Simulation summary

compound & space group & system & method & remark & result \\
\hline
Sc$_2$HfPd & No. 123 & - & DFT-r2SCAN & - & density of states within about 0.2 eV of the Fermi energy 1.097 states/eV per atom; average band velocity magnitude at E$_F$ 3.048 10⁵ m/s; directionally averaged bare plasma frequency 4.331 eV; ω$_p$ (basal plane) 4.924 eV; Drude plasma energy ħω_p along the c axis 2.792 eV; orientation-averaged ρλ product 9.586 10⁻¹⁶ Ω m² \\
Mo$_2$Cu$_3$Ni & No. 187 & using the Mo$_2$Ru$_3$Ni cell parameters & DFT-PBEsol & - & density of states within about 0.2 eV of the Fermi energy 0.890 states/eV per atom \\
TaN & P-62m & - & vdW-DF3-opt2 & - & density of states within about 0.2 eV of the Fermi energy 0.099 states/eV per atom \\
AlB2-type ScB2 & P6/mmm & +0.8% biaxial strain in the (0001) plane & TM & - & density of states within about 0.2 eV of the Fermi energy 0.299 states/eV per atom; average band velocity magnitude at E$_F$ 6.156 10⁵ m/s; E$_{strain}$ 2.007 meV per atom; average in-plane stress (tensile positive) 4.378 GPa \\
ZrTiSn & P4/nmm & - & DFT-PBEsol & - & density of states within about 0.2 eV of the Fermi energy 0.942 states/eV per atom; Voigt–Reuss–Hill shear modulus 38.26 GPa; VRH-averaged elastic modulus E 103.6 GPa; C11 131.9 GPa; C12 118.1 GPa; C13 89.94 GPa \\
MgLu3C & Pm-3m & - & DFT-r2SCAN & - & density of states within about 0.2 eV of the Fermi energy 0.938 states/eV per atom \\
BaZnAuGa$_2$ & No. 44 & - & r²SCAN+SOC & - & density of states within about 0.2 eV of the Fermi energy 0.432 states/eV per atom \\
Ge$_2$TeSe$_6$ & No. 12 & using the Sn$_2$TeSe$_6$ cell parameters & rVV10 & - & density of states within about 0.2 eV of the Fermi energy 0.337 states/eV per atom \\
Ta$_2$CuAs$_4$ & No. 115 & - & DFT-r2SCAN & - & density of states within about 0.2 eV of the Fermi energy 0.355 states/eV per atom \\
ZnLa$_2$ & No. 15 & using the MgLa$_2$ cell parameters & AM05 & - & density of states within about 0.2 eV of the Fermi energy 1.286 states/eV per atom \\
Ba$_2$MnO$_3$ & No. 71 & using the Sr$_2$MnO$_3$ cell parameters & DFT-HSE06 & - & density of states within about 0.2 eV of the Fermi energy 0.084 states/eV per atom; spin polarisation in the vicinity of the Fermi level 38.39 %; largest local spin magnetic moment μ$_{spin}$ 3.041 Bohr magnetons \\
MgRh2Si & Fm-3m & - & r²SCAN+SOC & - & density of states within about 0.2 eV of the Fermi energy 0.303 states/eV per atom; average band velocity magnitude at E$_F$ 4.811 10⁵ m/s \\
AlB2-type TaB2 & P6/mmm & -3% uniaxial strain along [11-20], other dimensions held & DFT-r2SCAN & - & density of states within about 0.2 eV of the Fermi energy 0.320 states/eV per atom; average band velocity magnitude at E$_F$ 9.164 10⁵ m/s; E$_{strain}$ 17.81 meV per atom; σ$_{uniaxial}$ (tensile > 0) -21.88 GPa \\
YV$_2$Ga$_2$ & No. 139 & - & DFT-r2SCAN & - & density of states within about 0.2 eV of the Fermi energy 0.901 states/eV per atom \\
NiAgTe & No. 216 & - & DFT-PBEsol & - & density of states within about 0.2 eV of the Fermi energy 0.544 states/eV per atom; average band velocity magnitude at E$_F$ 5.689 10⁵ m/s; Voigt–Reuss–Hill shear modulus 21.14 GPa; VRH-averaged elastic modulus E 59.48 GPa; C11 140.8 GPa; C12 89.23 GPa \\
HfMo$_3$C$_2$N$_2$ & No. 164 & - & DFT-HSE06 & - & density of states within about 0.2 eV of the Fermi energy 0.149 states/eV per atom \\
Ba2GaSn & Amm2 & - & DFT-r2SCAN & - & density of states within about 0.2 eV of the Fermi energy 0.718 states/eV per atom; average band velocity magnitude at E$_F$ 2.196 10⁵ m/s; directionally averaged bare plasma frequency 1.750 eV; orientation-averaged ρλ product 42.84 10⁻¹⁶ Ω m² \\
Ga$_3$AlN$_3$P & No. 156 & - & DFT (LDA) & - & density of states within about 0.2 eV of the Fermi energy 0.059 states/eV per atom \\
Sn$_2$PtS$_3$Te$_3$ & No. 156 & - & r²SCAN+rVV10 & - & density of states within about 0.2 eV of the Fermi energy 0.210 states/eV per atom \\
Ru$_3$AlNi$_2$ & No. 156 & - & r²SCAN+rVV10 & - & density of states within about 0.2 eV of the Fermi energy 0.777 states/eV per atom \\
Nb$_7$Mo & No. 123 & - & DFT-HSE06 & - & density of states within about 0.2 eV of the Fermi energy 1.086 states/eV per atom \\
AlAgRuMo5 & Pmm2 & - & HISS & - & density of states within about 0.2 eV of the Fermi energy 0.367 states/eV per atom \\
HfV$_4$W & No. 216 & - & DFT-PBEsol & - & density of states within about 0.2 eV of the Fermi energy 1.534 states/eV per atom; Voigt–Reuss–Hill shear modulus 33.82 GPa; VRH-averaged elastic modulus E 96.13 GPa; C11 249.2 GPa; C12 180.0 GPa; C44 33.32 GPa \\
Ge$_3$S$_3$SeTe$_2$ & No. 157 & - & vdW-DF3-opt1 & - & density of states within about 0.2 eV of the Fermi energy 0.673 states/eV per atom \\
La$_2$RhNiB$_2$N$_2$ & No. 115 & - & SCAN & - & density of states within about 0.2 eV of the Fermi energy 0.269 states/eV per atom \\
TaTiMo2 & Cmmm & - & DFT-HSE06 & - & density of states within about 0.2 eV of the Fermi energy 0.896 states/eV per atom; average band velocity magnitude at E$_F$ 4.255 10⁵ m/s \\
VNbWC3 & I4mm & +1.5% uniaxial strain along [100] & DFT-PBEsol & - & density of states within about 0.2 eV of the Fermi energy 0.481 states/eV per atom; E$_{strain}$ 3.176 meV per atom; σ$_{uniaxial}$ (tensile > 0) 6.732 GPa \\
K$_2$NaZnF$_6$ & No. 225 & - & DFT-HSE06 & doubtful: the average over energy may be far from the value at the Fermi level itself, and can even change the other way & density of states within about 0.2 eV of the Fermi energy 0.792 states/eV per atom \\
delafossite PdCoO2 & R-3m & +1.5% uniaxial strain along [1-100] & HISS & - & density of states within about 0.2 eV of the Fermi energy 0.066 states/eV per atom; E$_{strain}$ 2.418 meV per atom; σ$_{uniaxial}$ (tensile > 0) 5.157 GPa \\
Ni$_3$In$_2$Au & No. 191 & - & SG4 & - & density of states within about 0.2 eV of the Fermi energy 0.804 states/eV per atom \\
molybdenum diphosphide & No. 227 & - & BLYP & - & density of states within about 0.2 eV of the Fermi energy 0.771 states/eV per atom \\
L12 NbRh$_3$ & - & -3% equibiaxial strain in (111) & DFT-PBEsol & - & density of states within about 0.2 eV of the Fermi energy 0.523 states/eV per atom; average band velocity magnitude at E$_F$ 5.558 10⁵ m/s; E$_{strain}$ 54.94 meV per atom; average in-plane stress (tensile positive) -22.18 GPa \\